Formula & Space group & System & Functional & Remark & Result \\
\hline
Au$_3$CuIn (001) surface & P2$_1$/c & 8.3 Å thin film & DFT-r2SCAN & - & mean distance to the nearest neighbour 2.654 Å; distance between the film's outermost nuclei 7.154 Å; shortest distance between two atoms 2.594 Å \\
FeCo3Ga2 & P4/mmm & (101) surface, 10.8 Å film & DFT-PBEsol & - & magnetic moment 0.82 μB per atom \\
LaPdZn & Pnma & $\mathrm{Li_{Zn}}$ center, substituted fraction x = 1/8 & r2SCAN+SOC & - & density of states within about 0.4 eV of the Fermi level 0.635 states/eV per atom \\
AmCl$_3$ & P6$_3$/m & - & LDA+U & - & largest spin moment on one atom 5.764 μB \\
AlGa$_3$SeTe$_5$ & Cm & - & DFT-r2SCAN & - & formation energy -0.48 eV per atom \\
La$_2$Se$_{12}$Ti$_{13}$ & P1 & short dopant–dopant distance & DFT-HSE06 & doubtful: the cells may differ in a second way, such as a distortion that only some of them made, so their differences needn't come from the stated change & density of states within about 0.4 eV of the Fermi level 0.548 states/eV per atom \\
CdPPd$_5$ & P4/mmm & - & TM & - & density of states within about 0.4 eV of the Fermi level 0.430 states/eV per atom \\
Al$_3$BaMn & Pm-3m & $\mathrm{La_{Ba}}$ center, substituted fraction x = 1/8 & DFT-r2SCAN & - & lattice constant a 4.737 Å; mean distance from the doped site to its 12 nearest neighbours 3.313 Å; change in volume per atom -1.270 % \\
GaIn$_4$P$_4$Sb (010) surface & Imm2 & 6.3 Å thin film & DFT-r2SCAN & - & electron affinity 4.68 eV \\
I$_4$LiSc & C2/m & - & sX-LDA & doubtful & electron effective mass 1.11 electron masses \\
CoFeNi$_2$ & Pm & - & DFT-r2SCAN & - & mean distance from Co to its 12 nearest neighbours 2.498 Å \\
Cr3Fe2Ir4 & Immm & - & mBEEF & not the ground state & density of states within about 0.4 eV of the Fermi level 0.989 states/eV per atom; spin polarisation near the Fermi level 9.24 %; largest spin moment on one atom 2.934 μB \\
MoNbW$_4$ (100) surface & C2/m & 3.9 Å thin film & DFT-HSE06 & doubtful: it includes the strain energy of another functional's geometry & surface energy 3.72 J/m² \\
Au$_2$Sn & I4/mmm & - & DFT-r2SCAN & - & lattice constant a 3.795 Å; lattice constant c 8.372 Å; density 14.12 g/cm³; mean distance to the nearest neighbour 2.783 Å; shortest distance between two atoms 2.783 Å \\
Al$_2$MgSe$_4$ & P-42m & $\mathrm{In_{Al}}$ center, substituted fraction x = 1/8 & DFT-HSE06 & - & substitution energy 0.83 eV \\
CoFe$_2$Pt$_3$ (001) surface & P2/m & 13.0 Å thin film & EAM (force field) & - & surface energy 2.45 J/m² \\